According to optB88-vdW//rev-vdW-DF2, the reaction Ta(CH₃)₃Cl₂* → Ta(CH₂)(CH₃)₂Cl₂* + H* on Si-terminated TaSi₂(101̄2) precovered with 6.5 CH₃ per nm² (simulation cell of 1.53 nm² in the surface plane) (remark: the same calculation in rev-vdW-DF2 missed its lab check on clean surfaces' barriers; the surface itself rearranges; the layer rearranges into a higher form than its reference, and a lower one may exist; a lower path, on which other bonds change too, may exist) has an intrinsic activation energy of the surface step, from the adsorbed reactant of 1.82 eV and an ETS relative to the gas-phase reactant of 1.17 eV.

At the PBEsol on r²SCAN geometries level, the P PKA in indium phosphide (InP) (space group F4̄3m, #216) (144-atom simulation box at 0 K, individual trajectory at recoil energy 10.9 eV, 4 bonded In neighbours, impulse along [0.75 0.4 1] at 54° to the direction towards one of them, P atom 3.9 Å forward along the recoil axis and 1.4 Å off it) (remark: not checked against measurements) shows an excess energy of the relaxed damaged cell over the undamaged cell of 2.78 eV.

According to harmonic transition-state theory on optB88-vdW//rev-vdW-DF2, dmap dissociation from adsorbed AlH₂(dmap) on Al-terminated Ni₂Al₃(101̄1) (dmap: 1-dimethylamino-2-propoxide) (remark: the same calculation in rev-vdW-DF2 missed its lab check on barriers; the surface itself rearranges; the barrier may be too low, as DFT didn't follow the whole path; DFT didn't follow the whole path) has a log10(kf/s⁻¹) at 200 °C of -1.7, a log10(kf/s⁻¹) at 300 °C of 0.9, a log10(kf/s⁻¹) at 400 °C of 2.7, a log10 of the reverse rate coefficient in s⁻¹ per surface site at 300 °C, for unit coverages of the reacting species of 1.1 and a log₁₀ of the surface reaction probability per collision from the gas phase at 300 °C of 0.0.

At the DFT (r2SCAN) level, an O atom (bonded to 2 In and 1 Zn; 3.52 Å from the defect) at an O vacancy (charge +2; the missing O was bonded to 3 In and 1 Zn; nearest metals Zn at 1.3 Å, In at 2.3 Å, In at 2.4 Å, In at 2.9 Å and Zn at 3.2 Å) in amorphous ternary oxide containing indium and zinc in a mole ratio of 5 to 1 (remark: such values missed their lab check; a learned potential made the glass; includes a lasting rearrangement of the glass) shows a ¹⁷O quadrupole coupling constant (C_Q) of -4.29 MHz and an EFG tensor asymmetry of 0.74.